Calculated properties

According to ωB97X-D3(BJ), gaseous SiPhF2⁻ (singlet, anion of: difluoro(phenyl)silicon) has a distance from central Si to ligand C of 1.959 Å, a distance from central Si to ligand F of 1.684 Å, an angle subtended at Si by C and F of 96 ° and a F-Si-F bond angle of 97 °.
At the HSE06 on r²SCAN+rVV10 geometries level, polar Pca2₁ ZrO2 containing Co on 6.25% of cation sites together with compensating O-site vacancies on 3.12% of O sites (zero external stress, single Zr30Co2O62 SQS cell, concerted ferroelectric switching via tetragonal geometry) (remark: not checked against measurements; probably an upper bound) shows an energy barrier for polarization reversal of 24.2 meV per formula unit.
At the r²SCAN+rVV10 level, zincblende GaN with 16.7% Sc cation substitution (zero stress, one Ga40Sc8N48 special quasirandom structure (SQS)) shows an a-axis lattice constant of 4.552 Å.
At the LAK on r²SCAN geometries level, an O atom (bonded to 3 Ga; 3.50 Å from the defect) at interstitial H (charge +1; as a hydroxyl; nearest metals Ga at 2.5 Å, Ga at 2.6 Å, In at 2.9 Å, In at 3.3 Å and Zn at 3.5 Å) in a-InGaZnO (In:Ga:Zn = 1:3:2) (remark: such values missed their lab check; a learned potential made the glass) shows a C_Q (e²qQ/h) of ¹⁷O of 5.03 MHz.